DFT results

| Formula | Case | Method | Remark | −kB d ln k_des/d(1/T) of the gaseous product at 250 °C [eV] | log10(k_des/s⁻¹) of the gaseous product at 250 °C |
|---|---|---|---|---|---|
| amorphous HfO2 with 6.7 OH per nm² | reaction O-H* + Y(MeCp)3 → O-Y(MeCp)2* + MeCpH (Y(MeCp)3 = tris(methylcyclopentadienyl)yttrium) at a full inhibitor layer of (dimethylamino)trimethylsilane (bound by SiMe3(NMe2) + H* → SiC3H9* + C2H7N; 2.5 per nm²), 1.19 nm² cell, gas at 10 Pa | transition-state theory on HSE06-D3(BJ)//r2SCAN+rVV10 | not checked against measurements; a surface atom is drawn up, over an unknown barrier; one patch of a glass that a learned potential made; with estimated vibrations | 0.57 | 11.6 |
| non-crystalline SiO2 with 4.1 surface OH groups per square nanometer | reaction C8H11O2Si* + H2O → C8H12O3Si + H* at a full inhibitor layer of trimethoxy(phenyl)silane (bound by SiPh(OMe)3 + H* → SiC8H11O2* + CH4O; 2.1 per nm²), 1.45 nm² cell, gas at 10 Pa | transition-state theory on ωB97M-V//r2SCAN+rVV10 | r2SCAN+rVV10 missed its lab check on layers' densities and losses; one patch of a glass that a learned potential made; the slab has a lower form | 1.01 | 9.3 |